1. monoclinic Ba6PtSb2N in P21/c: r2SCAN+rVV10 net spin moment 0.09 μ_B/atom
2. trigonal NaBaCeCl6 in P-31c: r2SCAN+U ΔHf -2.60 eV/atom
3. monoclinic Ce2UTaN6 in P21/c: r2SCAN g(EF) 0.52 per eV per atom
4. Zr6IrPt in I4/mmm: r2SCAN interband ε2 at 0.5 eV 86, interband ε2 at 0.75 eV 69, interband ε2 at 1 eV 43, interband ε2 at 1.25 eV 39, interband ε2 at 1.5 eV 37, interband ε2 at 2 eV 24
5. hexagonal CrNb4S8 in P63/mmc: r2SCAN Cr 3d PDOS at EF (states/eV/Cr atom) 0.24, Nb 4d PDOS at EF (states/eV/Nb atom) 0.57, S 3p PDOS at EF (states/eV/S atom) 0.083
6. monoclinic Cs2TlPu3O12 in C2/m: r2SCAN+U Bader volume averaged over Cs sites 38.2 Å3, Bader volume averaged over Tl sites 17.5 Å3, Bader volume averaged over Pu sites 14.0 Å3, Bader volume averaged over O sites 15.8 Å3
7. triclinic SrIrF6 in P-1: r2SCAN average partial charge on strontium by Bader partitioning 1.78 e, average partial charge on iridium by Bader partitioning 2.16 e, average partial charge on fluorine by Bader partitioning -0.66 e
8. tetragonal C12H16AgBF4N4O2 in P-4: r2SCAN+rVV10 shifted to the HSE06 gap energy at which direct absorption first reaches 1 per micrometre 6.62 eV, theoretical absorption threshold measured from the band-gap energy 0.03 eV, energy at which direct absorption first reaches 10 per micrometre 6.73 eV, coefficient of direct absorption for 589 nm light 0.00 per μm, ideal solar conversion efficiency of a 0.5 micron thick PV cell without phonon-assisted absorption 0.0 %
9. rhombohedral ScAg6Zn8 in R-3: r2SCAN reflectivity (450 nm) 70 %, reflectivity (550 nm) 70 %, reflectivity (633 nm) 73 %, reflectivity (650 nm) 73 %
10. Cu5ZnGa2 in I4/mmm: r2SCAN reflectivity (450 nm) 63 %, reflectivity (550 nm) 64 %, reflectivity (633 nm) 64 %, reflectivity (650 nm) 64 %
11. trigonal BaTmPuO6 in P-31c: HSE06 (remark: 4f levels left out) theoretical minimum vertical gap between the valence and conduction bands 3.24 eV
12. rhombohedral Bi6AmO12 in R-3: r2SCAN energy above the convex hull 40 meV atom⁻¹, cohesive energy 4.11 eV/atom, mass density 9.20 g/cm3, formation energy per atom including spin-orbit coupling -1.376 eV/atom